Calculated properties

formula	space group	case	method	remark	result
Fe₇Au₉	I4/mmm, tetragonal	on the lattice of Fe7Pd9	DFT (r2SCAN)	-	average distance from each atom to its closest neighbor 2.604 Å; mean bond length between the Au site and its 12 nearest neighbours 2.727 Å
Nb₂Ni₇	C2/m, monoclinic	+4.5% shear strain between [100] and [010]	DFT (r2SCAN)	-	average distance from each atom to its closest neighbor 2.364 Å; distance from niobium to the closest atom in its first coordination shell 2.585 Å; distance from Nb to its farthest first-shell neighbor 3.337 Å
MgZn₃Hg₂Te₆	C2, monoclinic	+1.6% biaxial strain in the (001) plane, other dimensions held	hybrid DFT (HSE06)	-	average distance from each atom to its closest neighbor 2.736 Å; distance from mercury to the closest atom in its first coordination shell 2.852 Å; distance from Hg to its farthest first-shell neighbor 2.862 Å
NbSn₃S₂Se₆	P2/m, monoclinic	-1.5% uniaxial strain along [001], other dimensions held	r2SCAN+rVV10	-	average distance from each atom to its closest neighbor 2.602 Å; distance from sulfur to the closest atom in its first coordination shell 2.572 Å; distance from S to its farthest first-shell neighbor 2.598 Å
V₂Te	C2/m, monoclinic	on the lattice of Ti2Te	DFT-PBEsol	doubtful: a control may not isolate what it is meant to, or may not be quite as described	average distance from each atom to its closest neighbor 2.553 Å; average first-shell bond length around the V site 2.810 Å
WSe₂F₂	Cmcm, orthorhombic	-	r2SCAN+rVV10	doubtful: two programs disagree under rev-vdW-DF2	average distance from each atom to its closest neighbor 2.019 Å; a 7.125 Å; b 8.167 Å
Ge2SeTe	P21/m	+2.25% shear strain between [100] and [010]	r2SCAN+rVV10	-	average distance from each atom to its closest neighbor 2.623 Å; distance from germanium to the closest atom in its first coordination shell 2.547 Å; distance from Ge to its farthest first-shell neighbor 3.424 Å
BeZnPb₂As₄	I4̄2m, tetragonal	on the lattice of BeZnSn2As4	DFT (r2SCAN)	-	average distance from each atom to its closest neighbor 2.371 Å; mean bond length between the Pb site and its 4 nearest neighbours 2.663 Å
La₂Hg₆SiGe	Amm2, orthorhombic	on the lattice of La2Zn6SiGe	DFT (r2SCAN)	-	average distance from each atom to its closest neighbor 2.564 Å; average first-shell bond length around the Hg site 2.600 Å
CuC₄N₆	P4₂/mnm, tetragonal	on the lattice of MnC4N6	DFT-PBEsol	-	average distance from each atom to its closest neighbor 1.271 Å; mean bond length between the Cu site and its 6 nearest neighbours 2.205 Å
Ti3Co2Cu	P4/mmm	+2.25% shear strain between [001] and [100]	DFT (r2SCAN)	-	average distance from each atom to its closest neighbor 2.550 Å; distance from cobalt to the closest atom in its first coordination shell 2.533 Å; distance from Co to its farthest first-shell neighbor 2.591 Å
PbZrP₂O₈	C2/m, monoclinic	on the lattice of BaZrP2O8	hybrid DFT (HSE06)	-	average distance from each atom to its closest neighbor 1.672 Å; mean bond length between the Pb site and its 6 nearest neighbours 2.791 Å
Ni₂AuCuIn₈	P422, tetragonal	+0.75% shear strain between [001] and [110]	DFT (r2SCAN)	-	average distance from each atom to its closest neighbor 2.696 Å; distance from copper to the closest atom in its first coordination shell 2.655 Å; distance from Cu to its farthest first-shell neighbor 2.934 Å
PtZn₈	I4/mmm, tetragonal	+2% biaxial strain in the (001) plane, other dimensions held	DFT (r2SCAN)	-	average distance from each atom to its closest neighbor 2.720 Å; distance from zinc to the closest atom in its first coordination shell 2.718 Å; distance from Zn to its farthest first-shell neighbor 2.787 Å
MgLuPd₄In₂	R3̄m, rhombohedral	+1.5% uniaxial strain along [0001], other dimensions held	DFT (r2SCAN)	-	average distance from each atom to its closest neighbor 2.809 Å; distance from palladium to the closest atom in its first coordination shell 2.794 Å; distance from Pd to its farthest first-shell neighbor 3.384 Å
OsGaO₄	P2₁/c, monoclinic	+1% biaxial strain in the (100) plane, other dimensions held	DFT (r2SCAN)	-	average distance from each atom to its closest neighbor 1.947 Å; distance from osmium to the closest atom in its first coordination shell 1.932 Å; distance from Os to its farthest first-shell neighbor 1.998 Å